{"compound": "IrCo2AlGa2", "space_group": "I4mm", "method": "HSE06 hybrid DFT", "calculated band gap [eV]": 0.0}
{"compound": "trigonal PtSnS4", "space_group": "P-3m1", "system": "+4.5% uniaxial strain along [1-100], other dimensions held", "method": "HSE06+D3(BJ)", "calculated band gap [eV]": 1.3}